DFT results

## monoclinic FePd₆ in C2/m
DFT (r2SCAN) results
elastic tensor component C46: -1.1 GPa

## Y2Pt4GaAl3 in P-4m2
DFT (r2SCAN) results
remark: metallic, and in good metals electrons carry most of the heat
Pugh's ratio B/G: 4.77
longitudinal elastic wave velocity (vl): 4.23 km s⁻¹
shear wave velocity: 1.71 km s⁻¹
average acoustic velocity: 1.94 km s⁻¹
Debye temperature θD: 220 K
amorphous limit of the lattice thermal conductivity: 0.62 W/(m·K)